- TiPt7 (C2/m): r²SCAN+SOC DOS near E_F (about ±0.4 eV) 0.788 states/eV per atom
- Pb₇S₃SeTe₃ (Cm), Au substituting for Pb (AuPb) (site 4 of 7), 1 in 21: N12 (remark: doubtful: it includes the strain energy of another functional's geometry) substitution energy E_sub 2.02 eV
- Zr₄Mg₃ (P6₃/m), (0001)-oriented surface, 9.9 Å film: HSE03 work function φ 4.03 eV
- Ag₂Pd₆Pt (C2/m), (100)-oriented surface, 12.4 Å film: PBEsol work function φ 4.85 eV